{"formula": "ScTi5N6", "sg": "C2/m", "case": "neutral nitrogen monovacancy (V(N)) (site 1 of 2), periodic cell with 36 atoms", "xc": "DFT (LDA)", "density of states within about 0.4 eV of the Fermi level [states/eV per atom]": 0.398}
{"formula": "IrNi2Sb6", "sg": "P-31m", "xc": "DFT-PBEsol", "volume [Å³/atom]": 21.2}